DFT results

[HSE06 ΔSCF on r2SCAN+rVV10 geometries] hydroxylated wurtzite ZnO(0001), with 5.6 bridging OH per nm², Sn atom (in C5H15N2Sn; bonded to 2 N and C, and to 2 O of the surface) of the adsorbed product of the step O-H* + SnMe(NMe2)3 → O-SnMe(NMe2)2* + HNMe2, coverage 0.92 per nm² (remark: its lab check passed, but had no case like this; the slab has an unscreened polarization field; the slab's own field lowers the top's lines by roughly 0.2 eV against the substrate's; its calibration, in a metal, may not carry over; the product may have lower forms): binding energy Eb of the tin 3d5/2 level with respect to the vacuum level of the surface without adsorbates (calibrated to one measured line) = 489.24 eV
[PBEsol ΔSCF on r2SCAN+rVV10 geometries] hydroxylated SnO2(110) surface of rutile carrying 4.7 terminal plus 4.7 bridging OH per nm², surface Sn atom (bonded to 5 O, and to O of the adsorbate; 1.9 Å below the adsorbate-free surface's top heavy atom) beside the adsorbed product of the step OH* + H2O2 → OOH* + H2O, adsorption density 0.78 nm⁻² (remark: its lab check passed, but had no case like this; its calibration, in a metal, may not carry over; the product may have lower forms): binding energy Eb of the tin 3d5/2 level with respect to the vacuum level of the surface without adsorbates (calibrated to one measured line) = 491.75 eV